crystal; space group; system; functional; remark; result
the gas-phase oxygen transfer Ru(PhEt) + N2O → RuO(PhEt) + N2; -; PhEt: ethylbenzene; ωB97M-V//ωB97X-D3(BJ) (ωB97X-V for some structures); "this method missed its lab check on activation energies; a lower saddle may exist"; H(TS) − H(separated reactants) at 298 K for triplet step 1 of 2 -14.0 kJ mol⁻¹
Ge(100)-(2×1), with one H on each dimer atom; -; reaction Ge-H* + SiH3Cl → Ge-Cl* + SiH4, 1.28 nm² cell, gas at 10 Pa; transition-state theory on ωB97M-V//r2SCAN+rVV10; not checked against measurements; log10 of the first-order rate constant for desorption of the gaseous product in s⁻¹ at 250 °C 12.8
a free-standing (01-11) film of 6 cation layers cut from hexagonal (P-3m1) La2O3; -; indexed on a 3.9 × 3.9 × 6.1 Å cell, bare; HSE06 on r2SCAN+rVV10 geometries; "not checked against measurements; the k-mesh can miss a band edge"; "ionization energy averaged over both surfaces 5.65 eV; electron affinity referenced to the mean vacuum level of the two surfaces 0.98 eV; calculated band gap E_g (counting any surface states) 4.67 eV"
Re adatom on free-standing 1L 1H-MoS₂ with a V_Mo + 3V_S defect complex of adjacent sites, cut from the upper face; -; -; r2SCAN+rVV10; "this method missed its lab check; a second code binds it more weakly"; binding energy at the most stable site, relative to the free atom (positive = bound) 8.29 eV
the reaction Al(CH3)2Cl* + RuCl4* → Al(CH3)2Cl2* + RuCl3* on Al-terminated RuAl(100); -; -; harmonic transition-state theory on RPBE//rev-vdW-DF2; "a bond is so stretched that an adsorbate may be little more than its pieces; close to its periodic image, so may depend on the cell's size; further bonds break past the saddle"; log10 of the backward rate constant in site⁻¹ s⁻¹ at 300 °C and unit coverages 1.1
amorphous In-Ga-Zn oxide (In:Ga:Zn = 4:1:1); -; "O atom (bonded to 2 In and 1 Ga; 3.43 Å from the defect) at an O vacancy (charge +2; the missing O was bonded to 2 In and 1 Ga; nearest metals In at 2.1 Å, In at 2.2 Å, Ga at 2.2 Å, In at 3.2 Å and In at 3.9 Å)"; HSE06 on r2SCAN geometries; "such values missed their lab check; a learned potential made the glass"; ¹⁷O quadrupole coupling C_Q (eQV_zz/h) 4.72 MHz
surface-bound Ti[N(CH₃)₂]4 on Al₃Ti(110) with aluminum termination; -; -; r2SCAN+rVV10//rev-vdW-DF2; the same calculation in rev-vdW-DF2 missed its lab check; "chemisorption or physisorption energy (negative if bound) -1.70 eV; formation energy ΔE_f with respect to solid titanium and gaseous CH₄, NH₃ and H₂ 4.98 eV"
vacancy-containing ZrO₂, antipolar o-phase (Pbca), 3.12% of O lattice sites unoccupied without compensation; -; fully relaxed Zr₃₂O₆₂ supercell; r²SCAN; not checked against measurements; calculated band gap E_g (counting any defect levels) 1.32 eV
initially bare α-quartz SiO2(0001), closed by siloxane bridges, after replacing 4.9 O per nm² by 2 F each; -; reaction O(surface) + 2 HF(g) → 2 F(surface) + H2O(g), 1.44 nm² cell; r2SCAN+rVV10; "not checked against measurements; a rebuilt layer, which a real surface needn't reach"; "average reaction energy from zero to this coverage -1.67 eV; mean differential reaction energy over the coverage step from 3.5 per nm² to this coverage -1.74 eV"
Ru(0001), with a quarter layer of O in hcp hollows (2×2); -; "reaction Ru(dmbd)(CO)3 → Ru(dmbd)(CO)2* + CO* (dissociative adsorption; dmbd = 2,3-dimethylbutadiene), 1.01 nm² cell"; RPBE//r2SCAN+rVV10; not checked against measurements; "adsorption energy before reaction (negative if bound) -0.27 eV; reaction energy relative to the separated reactants -0.38 eV; reaction energy relative to the separated reactants, product at the best site found -0.80 eV"
ordered Hf₀.₅Zr₀.₅O₂; Pc; F_O-V_O associate, polar orthorhombic phase, Hf and Zr in alternate (001) planes, charge 0, spin 1/2, on the O site with 2 Hf and 1 Zr at a mean 2.11 Å and the O site with 2 Hf and 2 Zr at a mean 2.19 Å, about C1 symmetry, nucleus: Zr with 7 O at 2.03 to 2.30 Å, 3.56 Å from the atom with the most spin; DD-PBE0 on HSE06 geometries; "hardly checked against measurements for such a metal; the orbital term is left out, and may be large; the isotropic part lacks core polarization"; Zr-91 spin-dipolar hyperfine constant A_dip (A∥ = A_iso + 2A_dip) -0.52 MHz
InGaZnO₄ (amorphous, low density, 5.24 g/cm³); -; "Ga atom (bonded to 4 O; 3.58 Å from the defect) at an O vacancy holding two H (charge +2; as one H on metal and a hydroxyl; the missing O was bonded to 2 In and 1 Ga; nearest metals Ga at 1.8 Å, In at 2.3 Å, In at 2.4 Å, Ga at 3.2 Å and In at 3.4 Å)"; r²SCAN; "such values missed their lab check; a learned potential made the glass"; "⁷¹Ga quadrupolar coupling constant C_Q 23.4 MHz; electric-field-gradient (EFG) asymmetry η 0.87"
formation of 2 H* from surface-bound H₂ on the (110) facet of Mo with CO already adsorbed at an areal density of 12.5 nm⁻²; -; 1.12 nm² of surface per periodic cell; r2SCAN+rVV10//rev-vdW-DF2; the same calculation in rev-vdW-DF2 missed its lab check on clean surfaces' barriers; "intrinsic activation energy of the surface step, from the adsorbed reactant 0.61 eV; reverse activation energy relative to the separately adsorbed products 1.06 eV; transition-state energy relative to the gas-phase reactant 0.58 eV"
aqueous cleavage of the Si-O bond of Si(OSiH3)2(CH3)-OSiH3 (a cluster model of a low-k organosilicate) by water (helped by NH4⁺); -; 3 extra explicit H2O, [etchant] = 1 M, associative pathway; ωB97M-V/C-PCM//B3LYP-D4; "this method missed its lab check; the change with temperature is unreliable"; lg(k/s⁻¹) per bond from Eyring theory at 80 °C and c(etchant) = 1 mol/L -8.5
(0001) surface of β-Si₃N₄ covered by 6.0 NH₂ and 6.0 NH per nm²; -; "reaction N-SiH(NMe2)2* + H → N-SiH(NMe2)(NMeCH2)* + H2 (hydrogen abstraction by a radical; following N-H* + SiH(NMe2)3 → N-SiH(NMe2)2* + HNMe2; the grafted Si is bonded to one NH of the surface), cell cross-section 1.50 nm² parallel to the surface"; rev-vdW-DF2//r2SCAN+rVV10; not checked against measurements; "adsorption energy before reaction (negative if bound) -0.17 eV; overall reaction energy, from separated reactants to separated products -0.69 eV; reaction energy to the adsorbed product state, referenced to the separated reactants, before desorption -0.72 eV; desorption energy of the gas-phase product 0.04 eV"
In_i in amorphous Si₄O₅N₂; -; net charge +1, mean of the cells; r²SCAN; a learned potential made the glass; "Bader charge of In at the migration saddle point 0.88 e; M_tot (migration transition state) 0 Bohr magnetons; NN distance of In (migration transition state, TS) 2.33 Å; E_strain of the glass (transition state of migration) 1.44 eV"
Cu(100) (clean surface); -; reaction SiMe3(NMe2) → SiMe3* + NMe2* (SiMe3(NMe2) = (dimethylamino)trimethylsilane), cell footprint 1.01 nm²; rev-vdW-DF2//r2SCAN+rVV10; not checked against measurements; reaction energy before product desorption, relative to the separated reactants -0.34 eV
TiN(111) with θ(O) = 1 at the next N sites and θ(H) = 1/3 on top of the O; -; reaction O-H* + MoF6 → O-MoF5* + HF, cell footprint 0.93 nm²; r2SCAN+rVV10; -; "Bader charge of the reacting H atom at the transition state 0.69 e; Bader charge of the reacting Mo atom at the transition state 2.90 e; Bader charge of the reacting F atom at the transition state -0.66 e"
silicon carbide; F4̄3m; γ-line for a rigid shift of 1/2[11̄0] on the (111) plane, glide-set plane; LDA on r2SCAN geometries; not checked against measurements; unstable stacking fault energy γ_usf with relaxation only normal to the slip plane 9104 mJ/m²
C54 TiSi2; Fddd; Y on Ti's site; GGA-PBEsol; not checked against measurements; "relaxation volume ΔV_rel 14.7 Å³; slope of the defect formation energy versus biaxial strain in the (001) plane (tensile positive) -209 meV/%; ∂E_form/∂ε for [100] uniaxial loading with free lateral relaxation, tensile strain positive -95 meV/%"
gas-phase DEA pathway from Pd(OH)₂ to the fragment anion OH⁻ and its neutral counterpart Pd(OH); -; -; ωB97M-V//ωB97X-D3(BJ); not checked against measurements; thermochemical reaction threshold ΔE(0 K) 0.62 eV
amorphous mixed oxide of indium, gallium and zinc in the atomic proportions 3:2:1; -; "O atom (neighbours Ga at 1.81 Å (which has 4 O), Zn at 1.98 Å (5 O), In at 2.09 Å (5 O); 2.96 Å from the defect) at an O vacancy (charge +2; the missing O was bonded to 3 In and 1 Ga; nearest metals Ga at 2.1 Å, In at 2.3 Å, In at 2.4 Å, In at 2.8 Å and Zn at 2.9 Å)"; HSE06 ΔSCF on r2SCAN geometries; "not checked against measurements; a learned potential made the glass; includes a lasting rearrangement of the glass; without the cell's charged background, about 0.2 eV higher per unit of positive charge"; O 1s chemical shift in binding energy, referenced to the average of all O sites in the defect-free film -0.46 eV
aqueous reaction HF + Si(OH)2(NHSiH3)(OP(O)(OH)2) → SiH3(NH2) + SiF(OH)2(OP(O)(OH)2); -; undissociated solutes at 1 mol L⁻¹ in pure water, no explicit solvent molecules; ωB97M-V/SMD//B3LYP-D4; "checked against only a few measurements; the continuum hydrates HF too weakly"; "free energy of reaction ΔG_r (T = 25 °C) -62.4 kJ mol⁻¹; change in electronic energy on reaction -48.9 kJ mol⁻¹"
free-standing (100) slab of polar orthorhombic (Pca21) HfO₂ with 3 cation layers; -; uncapped clean surfaces, c-axis polar; r2SCAN+rVV10; "not checked against measurements; it may have no barrier to the lower form; only metastable"; "avg. bond length of surface O (CN = 2) 1.97 Å; mean QTAIM charge of surface O with 2 nearest-neighbour cations -1.23 e; avg. bond length of surface O (CN = 3) 2.13 Å; mean QTAIM charge of surface O with 3 nearest-neighbour cations -1.34 e; avg. bond length of surface O (CN = 4) 2.24 Å; mean QTAIM charge of surface O with 4 nearest-neighbour cations -1.36 e"
Σ81 (778)[1-10] symmetric tilt grain boundary in bcc W; -; -; RPBE; not checked against measurements; separation energy 4.53 J m-2
the reaction CH2CC* → CHCC* + H* on Al-terminated θ-CuAl2(001); -; -; harmonic transition-state theory on RPBE//rev-vdW-DF2; the surface itself rearranges; "base-10 logarithm of the forward reaction rate constant in s⁻¹ at 200 °C -0.7; base-10 logarithm of the forward reaction rate constant in s⁻¹ at 300 °C 1.8; base-10 logarithm of the forward reaction rate constant in s⁻¹ at 400 °C 3.6; log10 of the backward rate constant in site⁻¹ s⁻¹ at 300 °C and unit coverages 5.3"
bare alpha-Al₂O₃ (0001); -; "Cl atom (in Cl3Hf; bonded to Hf, and to Al of the surface; Cl-Hf 2.67 Å, Cl-surface Al 2.30 Å) of the adsorbed product of the step HfCl4 → HfCl3* + Cl*, adsorbate coverage of 0.73 per nm²"; HSE06 ΔSCF on r2SCAN+rVV10 geometries; "its lab check passed, but had no case like this; the product may have lower forms"; Cl 2p3/2 XPS binding energy referred to the vacuum level of the surface before adsorption and calibrated to a single measured peak 204.18 eV
SiH2N(C(CH3)(NCH3))(CH3) adsorbed on Ru/Si-terminated CsCl-type RuSi(110); -; -; rev-vdW-DF2; -; "nearest surface Si distance from adsorbate N 1.92 Å; nearest surface Ru distance from adsorbate Si 2.32 Å; shortest bond from adsorbate Si to surface Si 2.88 Å; nearest surface Ru distance from adsorbate H 1.74 Å; largest C-N bond length inside the adsorbate 1.47 Å; C–C bond length in the adsorbate 1.50 Å"
third transition state in the aqueous oxidation of the Si-As bond of SiH2(OH)-AsH2 (a cluster model of arsenic-doped silicon) by peracetic acid; -; "3 further explicit waters, etchant at 1 mol/L, multistep oxidation; at this point: Si-As breaks"; B3LYP-D4/C-PCM; -; "interatomic distance r(Si-As) for the bond to the departing group 2.677 Å; imaginary-mode frequency ν_i (magnitude) 125 1/cm"
otherwise H-covered Si(001)-2×1; -; "reaction Si3H8(g) → Si2H5* + SiH3* (dissociative adsorption; Si2H5 goes to the Ge atom and SiH3 to the Si atom) at the two atoms of one dimer (bare Si and bare Ge), 2.36 nm² cell"; transition-state theory on rev-vdW-DF2//r2SCAN+rVV10; r2SCAN+rVV10 missed its lab check on barriers; "log10 k (s⁻¹) for barrier crossing from the adsorbed state, 800 °C 10.6; log10 k (s⁻¹) for barrier crossing from the adsorbed state, 1000 °C 10.9"
non-crystalline In₂O₃; -; O atom (bonded to 4 In at 2.17 to 2.49 Å), pristine, quenched model 2; HSE06 on r2SCAN geometries; "such values missed their lab check; a learned potential made the glass"; ¹⁷O quadrupole coupling C_Q (eQV_zz/h) 1.64 MHz
the gas-phase abstraction RuF5 + SiH3 → RuF4 + SiH3F; -; -; CCSD(T)//ωB97X-D3(BJ); the same calculation in ωB97M-V missed its lab check on transition metals' reaction enthalpies; molar reaction enthalpy Δ_rH at T = 298 K -396.0 kJ mol⁻¹